Task: estimate the r2SCAN+U result for BaFe₄O₄(AsO₄)₂ [R3m].
Answer: density 4.72 g/cm³ and energy above competing phases 71 meV/atom

Q: What does DFT (r2SCAN) give for Zr₂GeO₂ [P-1]?
A: The density is 6.15 g/cm³, the energy above competing phases is 52 meV/atom, the cohesive energy is 6.73 eV/atom and the states at Fermi level is 0.13 per eV per atom.

Q: What does r2SCAN+U+rVV10 give for KMnCl₃ [Pnma]?
A: The density is 2.74 g/cm³ and the energy above competing phases is 7 meV/atom.
Experimentally, KMnCl3 (tetragonal perovskite) has a density of 2.67 g/cm³ (flotation in toluene).

Task: estimate the r2SCAN+rVV10 result for CoNb₃S₆ [P6₃22].
Answer: density 5.12 g/cm³, energy above competing phases -13 meV/atom, cohesive energy 5.60 eV/atom and states at Fermi level 0.37 per eV per atom
Measurements on it find a density of 5.14 g/cm³ (X-ray).

Task: estimate the DFT (r2SCAN) result for CrGa₄Ge [C2/m].
Answer: density 6.10 g/cm³, energy above competing phases 51 meV/atom, cohesive energy 3.16 eV/atom and states at Fermi level 0.14 per eV per atom

Q: What does DFT (r2SCAN) give for Fe₂₄AsS₂₃ [P4mm]?
A: The density is 3.80 g/cm³, the energy above competing phases is 13 meV/atom, the cohesive energy is 4.33 eV/atom and the states at Fermi level is 0.24 per eV per atom.

Q: What does DFT (r2SCAN) give for Sr₂Y₂Se₅ [Cmcm]?
A: The density is 4.76 g/cm³, the energy above competing phases is 32 meV/atom and the cohesive energy is 4.98 eV/atom.

Q: What does DFT (r2SCAN) give for CrGe₄ [C2]?
A: The density is 6.18 g/cm³, the cohesive energy is 3.54 eV/atom and the states at Fermi level is 0.342 per eV per atom.

Task: estimate the DFT (r2SCAN) result for AlMo₄N₅ [P3m1].
Answer: density 8.25 g/cm³, energy above competing phases 89 meV/atom, cohesive energy 5.68 eV/atom and states at Fermi level 0.36 per eV per atom

Task: estimate the DFT (r2SCAN) result for Be₂As₂O₇ [P-1].
Answer: density 4.86 g/cm³, energy above competing phases 74 meV/atom and cohesive energy 4.85 eV/atom

Q: What does DFT (r2SCAN) give for Nb₈Mn₁₂Be₃Al [P2/m]?
A: The density is 7.23 g/cm³, the energy above competing phases is 18 meV/atom, the cohesive energy is 4.49 eV/atom and the states at Fermi level is 0.69 per eV per atom.

Q: What does r2SCAN+rVV10 give for FeTa₂Te₆ [C2/m]?
A: The density is 8.27 g/cm³, the energy above competing phases is 52 meV/atom, the cohesive energy is 4.34 eV/atom and the states at Fermi level is 0.37 per eV per atom.

Task: estimate the DFT (r2SCAN) result for Ti₃Ta₃Mn₆Ge₅Si [P-62m].
Answer: density 8.70 g/cm³, energy above competing phases 25 meV/atom and cohesive energy 5.00 eV/atom

Task: estimate the DFT (r2SCAN) result for ZrTi₂Ni₃As [P1] (no spin).
Answer: density 7.23 g/cm³, cohesive energy 5.13 eV/atom and states at Fermi level 0.702 per eV per atom

Task: estimate the r2SCAN+U+rVV10 result for TiAsO3 [Fmm2].
Answer: density 4.55 g/cm³ and energy above competing phases 149 meV/atom

Q: What does r2SCAN+rVV10 give for Al₂WTe₄ [P422]?
A: The density is 5.96 g/cm³ and the cohesive energy is 3.88 eV/atom.

Task: estimate the DFT (r2SCAN) result for Be3P2 [P42/nmc].
Answer: density 2.24 g/cm³ and cohesive energy 3.96 eV/atom
Experiment gives Be3P2 (cubic, anti-Mn2O3 type, Ia-3) a density of 2.25 g/cm³ (298 K).

Task: estimate the DFT (r2SCAN) result for Y₂Ge₃N₄ [Pma2].
Answer: density 5.59 g/cm³, energy above competing phases 146 meV/atom, cohesive energy 5.12 eV/atom and states at Fermi level 0.04 per eV per atom

Q: What does r2SCAN+rVV10 give for Pb₂F₃ [P4/mmm]?
A: The density is 8.51 g/cm³, the energy above competing phases is 29 meV/atom, the cohesive energy is 4.08 eV/atom and the states at Fermi level is 0.06 per eV per atom.

Q: What does r2SCAN+U+rVV10 give for Sn3VO5 [P21/c]?
A: The density is 5.58 g/cm³ and the energy above competing phases is 48 meV/atom.

Q: What does DFT (r2SCAN) give for RbNdTa₂O₆ [P2₁/c]?
A: The density is 8.71 g/cm³, the energy above competing phases is 164 meV/atom and the states at Fermi level is 0.12 per eV per atom.

Task: estimate the DFT (r2SCAN) result for Mg₂InO₄ [P1].
Answer: density 4.75 g/cm³, energy above competing phases 116 meV/atom and cohesive energy 4.70 eV/atom

Task: estimate the DFT (r2SCAN) result for Sr₂SbF [Pmmn].
Answer: density 4.35 g/cm³, energy above competing phases 74 meV/atom and cohesive energy 4.07 eV/atom

Q: What does r2SCAN+U give for BaSrTiF₆ [P2/c]?
A: The density is 4.25 g/cm³ and the energy above competing phases is 70 meV/atom.